Calculated properties

compound  symmetry  functional  remark  formation energy [eV per atom]
Ag4 Ga1 Mg5  P4/mmm, tetragonal  SCAN+rVV10  doubtful: it relaxed to a cell whose proportions differ from the given one's by over 8%  -0.3
In1 La1 Ni2  Pmma, orthorhombic  SevenNet-l3i5 (machine-learned potential)  -  -0.4
B4 In2 P3 Sb3  P3m1, trigonal  r²SCAN  -  0.1
Lu1 O8 Ta2 Y1  I-4, tetragonal  r²SCAN  -  -3.6
Ag3 Ba2 Se2 Te2  I4/mmm, tetragonal  PBEsol  -  -0.7
WMoRuCo5  P1  HSE06  doubtful: it includes the strain energy of another functional's geometry  0.5
Ba1 Ca1 O6 Sn2  P4/mmm, tetragonal  PBEsol  -  -2.2
TiV2SSe5  P3m1  r²SCAN+rVV10  -  -1.0